When Hf4Co2Cu intermetallic [R-3m, No. 166] (-2.4% uniaxial strain along [0001]) is calculated with r2SCAN, the density of states N(E) averaged over approximately EF ± 0.2 eV is 0.902 states/eV per atom, the strain energy per atom is 3.555 meV per atom and the stress along the uniaxial loading direction (positive for tension) is -2.888 GPa.
We ran r2SCAN on the titanium cobalt arsenide TiCo2As2 [P-3m1, No. 164] (+1.5% uniaxial strain along [1-100]) and found that its average strain perpendicular to the loading direction is -0.532 %.
We ran MACE-MPA-0 (machine-learned potential) on the scandium sulfide Sc2S [P6_3mc, No. 186] (at 1 GPa) and found that its volume is 20.5 A^3/atom.
When AgIn5SeS7 [R3m, No. 160] (on the lattice of Sc5AgSeS7) is calculated with vdW-DF-cx (remark: doubtful: the gap is so narrow that the bands may be crossed or inverted), the calculated electronic band gap is 0.13 eV.
We ran optPBE-vdW on ZnSbAs [P3m1] (-1.5% biaxial strain in the (0001) plane) and found that its volume is 22.6 A^3/atom.
We ran r2SCAN on the beryllium zinc sulfide Be2Zn3S5 [R3m, No. 160] (on the lattice of Be2Zn3Se5) and found that its CBM effective mass is 0.24 mₑ.
When Nb3Ru2Mo2 [R-3m] is calculated with optB88-vdW, the density of states N(E) averaged over approximately EF ± 0.2 eV is 0.951 states/eV per atom.
We ran PBEsol+SOC on ordered Cu4Sn0.5Ge0.5 [P422, No. 89] and found that its volume is 13.8 A^3/atom.
We ran r2SCAN+D3(BJ) on Nb5Se2 [I4/mmm] and found that its density ρ is 7.955 g/cm^3, its mean distance to the closest neighbouring atom is 2.731 angstrom, its lattice parameter a is 3.348 angstrom, its c lattice constant is 23.18 angstrom and its mean bond length between the Se site and its 9 nearest neighbours is 2.979 angstrom.
We ran PET-OMat-S (machine-learned potential) on ZrSiC2 [P63mc] and found that its volume is 13.6 A^3/atom.
We ran r2SCAN on the magnesium cadmium zinc oxide Mg2CdZnO4 [P3m1, No. 156] and found that its lowest Γ-point phonon frequency excluding acoustic modes (imaginary reported as negative) is 50.54 cm⁻¹.
When magnesium hexafluorostannate (MgSnF6) [P-31c, No. 163] is calculated with PBEsol, the volume is 12.9 A^3/atom.